formula & space group & case & method & remark & result \\
\hline
Re adatom on a free-standing 1T-TiS2 monolayer containing a single top-layer S vacancy & - & adatom arriving from the upper side, at its relaxed position & r2SCAN+rVV10 & - & QB(Re) 0.07 e; Hirshfeld-partitioned spin magnetization on Re 0.68 Bohr magnetons; total magnetization 1 Bohr magnetons; closest Re–S distance 2.31 Å; closest Re–Ti distance 2.40 Å \\
TiN(001)/amorphous HfO2/TiN(001) & - & Ti atom (bonded to 6 N at 2.08 to 2.22 Å; bonded to the added N; in the electrode's outer plane) at interstitial N (2.2 Å into the amorphous HfO2 from the electrode's outer plane) in a stack & r²SCAN & one small model of the interface; the stack has a lower, rebuilt form; includes a wider rearrangement of the stack & Bader charge on Ti in the ground state 1.93 e \\
bond cleavage in Ti(CH3)Cl3* giving Ti(CH3)Cl2* + Cl* on Si-terminated C54-TiSi2(111) after preadsorption of 17.6 H atoms nm⁻² & - & cell cross-section 1.36 nm^2 & harmonic transition-state theory on r2SCAN+rVV10//rev-vdW-DF2 & the same calculation in rev-vdW-DF2 missed its lab check on clean surfaces' barriers; the layer has a lower arrangement that the search missed; the barrier may be far too high, as the path may not begin at the reactant's lowest pose; the saddle has no imaginary mode on a rigid slab; the surface itself rearranges; the search may have missed a lower arrangement of the layer; may include a further rebuilding of the surface; may be too fast, as any rise to the separated fragments isn't counted & log10 of the unblocked reaction probability per gas-surface encounter at 300 °C (no blocking by the layer) -8.8 \\
substitutional Cl on the O site in amorphous Ga-Zn-O (Ga:Zn = 1:1) & - & charge -1, as a chloride ion, with two electrons trapped near it, with Cl bonded to Zn at 2.52 Å, Zn at 2.72 Å & r²SCAN & a learned potential made the glass; in a larger cell the conduction band may take its electrons; the ion has left its site, so it's more like an interstitial near a neutral vacancy & highest harmonic vibrational frequency of the defect atoms (host fixed) 217 cm⁻¹; Bader charge of that Cl -0.72 e \\
CF2O adsorbed on the Ir(100) surface & - & - & rev-vdW-DF2 & - & change in zero-point energy upon adsorption -0.01 eV; net QTAIM charge on the adsorbate -0.62 e; work function change upon adsorption at one adsorbate per 1.19 nm² 0.41 eV; top harmonic vibrational frequency of the adsorbed species 1024 cm⁻¹ \\
zinc-doped ZrO2 in the polar Pca2_1 phase, Zn on 3.12% of cation sites with compensating V_O on 1.56% of O sites & - & Zr31ZnO63 SQS supercell, one configuration, matched to the polar phase's (001) plane at +2% biaxial strain, own lowest-energy orientation & PBEsol & not checked against measurements & ΔE relative to the polar Pca2_1 film -12.6 meV per formula unit \\
dissociation of adsorbed CHCNH into adsorbed CCNH and H on Pt(111) & - & - & rev-vdW-DF2 & - & C-H separation at the saddle point for the dissociating bond 1.47 Å; imaginary frequency of the transition state (magnitude, rigid slab) 780 cm⁻¹; q_Bader(ads) at the TS -0.10 e; ZPVE correction to the forward barrier height -0.14 eV \\
β-Si3N4(0001) with 6.0 Si-H and 6.0 NH per nm² & - & Cl atom (bonded to Hf; one of 4 alike) of intact adsorbed HfCl4, surface coverage 0.67 nm⁻² & PBEsol ΔSCF on r2SCAN+rVV10 geometries & its lab check passed, but had no case like this & Cl 2p3/2 binding energy (referenced to the vacuum level of the adsorbate-free surface, calibrated to one measured line) 204.37 eV \\
indium zinc oxide (amorphous, 5 In per 1 Zn) & - & In atom (neighbours O at 2.06, 2.06 and 2.17 Å; H at 1.85 and 1.94 Å; nearest metal In at 3.25 Å; 1.75 Å from the defect) at an O vacancy holding two H (charge 0; as two H on metals; the missing O was bonded to 3 In; nearest metals In at 1.8 Å, In at 2.3 Å, In at 2.4 Å, In at 3.1 Å and In at 3.3 Å) & r2SCAN ΔSCF & not checked against measurements; a learned potential made the glass & XPS chemical shift ΔEb of the In 3d level relative to its mean in the defect-free film 0.10 eV \\
the Σ3 (112)[1-10] symmetric tilt grain boundary in CsCl-type NiAl & - & pulled along its normal at 0 K with the lateral lattice held, 44-site bicrystal 4.0 Å across at its narrowest with boundaries 13 Å apart, 450 eV cutoff, strain counted from the clean bicrystal's length, tension positive & r²SCAN & - & stress along the loading direction at 0% strain -0.3 GPa; stress along the loading direction at 3% strain 7.6 GPa; stress along the loading direction at 6% strain 14.0 GPa; stress along the loading direction at 9% strain 19.1 GPa; stress along the loading direction at 12% strain 22.7 GPa; stress along the loading direction at 15% strain 25.0 GPa \\
reaction Ni(CH2CHCH2)(Cp)* → Ni(CH2CCH2)(Cp)* + H* on Si-terminated NiSi2(111) precovered with 5.2 CH2CHCH2 per nm² & - & cell cross-section 1.15 nm^2 & RPBE//rev-vdW-DF2 & the layer has a lower arrangement that the search missed; the surface itself rearranges; counts from the reactant's rearranged layer; the top may be too high, as its layer is in a higher form than the reactant's; the search may have missed a lower arrangement of the layer; it binds differently on the clean surface; the clean surface's value is doubtful & transition-state destabilization relative to the clean surface, both energies referenced to the gas (positive = less stable) 3.37 eV \\
substitutional F on the O site in amorphous Ga-Zn-O (Ga:Zn = 1:2) & - & 3-fold O site, pre-defect distances 1.86/1.88 Å to Ga and 1.96 Å to Zn & DD-PBE0 & a learned potential made the glass; not checked against measurements; one site in one model & Fermi level, counted upwards from the conduction band minimum, at which the ion takes two electrons and parts into a neutral O vacancy and a distant ion (charge +1) -0.33 eV \\
ligand detachment on Al-terminated Ni2Al3(10-11) (Al(N(CH3)3) → Al + N(CH3)3, all species adsorbed) & - & - & rev-vdW-DF2 & this method missed its lab check & Ea from the adsorbed reactant 0.68 eV \\
MgF2 surface with (110) orientation & - & ligand transfer F* + Ga(CH3)3 → CH3* + GaF(CH3)2, which hands CH3 to a top Mg atom (originally bonded to 5 F), 1.58 nm^2 surface supercell & RPBE//r2SCAN+rVV10 & not checked against measurements; the ligand ends on another atom & overall reaction energy, separated reactants to separated products 1.65 eV \\
slab of Ge(111) whose top-layer atoms are each capped with one H & - & etch step (*Ge)GeH2F + H2O(g) → *GeH + GeH2F(OH)(g) (H2O breaking the last Ge-Ge back bond), supercell cross-section 1.25 nm² & r2SCAN+rVV10 & - & dipole change Δμ per cell along the outward surface normal (TS minus starting surface) 0.36 e Å; charge q on the reacting O at the TS geometry by Hirshfeld partitioning -0.16 e; charge q on the reacting H at the TS geometry by Hirshfeld partitioning 0.07 e; Δμ⊥ per cell (outward positive, post-step minus pre-step surface, any gas product gone) 0.09 e Å \\
ordered Hf0.5Zr0.5O2 & Pc & (Sc(Hf) + Ti(Hf)) complex, polar o-phase, (001) planes stacked Hf/Zr/Hf/Zr, q = -1 & r²SCAN & such values missed their lab check & initial-state O 1s core-level binding energy shift relative to the pristine crystal for an atom 2.9 Å from the defect center -0.28 eV; initial-state O 1s core-level binding energy shift relative to the pristine crystal for an atom 3.0 Å from the defect center -0.28 eV; initial-state O 1s core-level binding energy shift relative to the pristine crystal for an atom 3.1 Å from the defect center -0.04 eV; initial-state O 1s core-level binding energy shift relative to the pristine crystal for an atom 3.7 Å from the defect center -0.09 eV; initial-state O 1s core-level binding energy shift relative to the pristine crystal for an atom 3.8 Å from the defect center -0.32 eV; initial-state O 1s core-level binding energy shift relative to the pristine crystal for an atom 3.9 Å from the defect center -0.13 eV \\